{"formula": "YInTe2", "sg": "C2/m, #12", "xc": "r2SCAN+rVV10", "electron DOS effective mass [m_0]": 1.1, "effective density of states for electrons at room temperature [per cm³]": 2.7e+19, "energy distance from the lowest conduction band to the next [eV]": 0.11, "effective hole mass [m_0]": 0.42, "hole density-of-states effective mass [m_0]": 0.69, "valence-band effective DOS at room temperature [per cm³]": 1.4e+19}
{"formula": "K3Cu2CoF9", "sg": "P4/mmm, #123", "xc": "r2SCAN+U", "cell volume per atom [Å³ per atom]": 13.2}
{"formula": "Li4DyEr3S8", "sg": "R-3m, #166", "xc": "DFT-r2SCAN", "Dy 5d PDOS per atom integrated over occupied states": 1.9, "Er 5d PDOS per atom integrated over occupied states": 1.8, "S 3p PDOS per atom integrated over occupied states": 4.9, "occupied S 3p band centre relative to the VBM [eV]": -1.82}
{"formula": "Na3Tl3VBr8", "sg": "R-3m, #166", "xc": "DFT-HSE06", "calculated VBM–CBM gap [eV]": 2.96}
{"formula": "Ba5Ga2Al3Pb", "sg": "P-6m2, #187", "xc": "DFT-r2SCAN", "bare Drude plasma energy [eV]": 2.16, "unscreened plasma energy (minimum over polarisation directions) [eV]": 1.71, "first (lowest) plasmon energy [eV]": 9.77, "solar absorptance αs (opaque) [%]": 49, "daylight transmittance of a 10 nm film [%]": 26, "bandwidth of hyperbolic dispersion [eV]": 0.00}
{"formula": "Zr3PSe3", "sg": "P21/m", "xc": "DFT-r2SCAN", "ρ × λ (worst axis) [×10⁻¹⁶ Ω m²]": 149}
{"formula": "ZrRh4Zn3", "sg": "R-3m, #166", "xc": "DFT-r2SCAN", "Drude plasma energy ħΩ_p [eV]": 4.58, "rms electron group velocity at EF [×10⁵ m/s]": 5.18, "interconnect figure of merit ρλ [×10⁻¹⁶ Ω m²]": 12.6, "min. plasma freq. [eV]": 4.20, "largest intraband plasma frequency [eV]": 4.76, "ρ × λ (best axis) [×10⁻¹⁶ Ω m²]": 11.9}
{"formula": "Fe2Sn(PO4)3", "sg": "R-3c, #167", "xc": "r2SCAN+U", "effective mass of electrons in the (001) plane [m_0]": 3.2, "electron effective mass along [001] [m_0]": 2.0}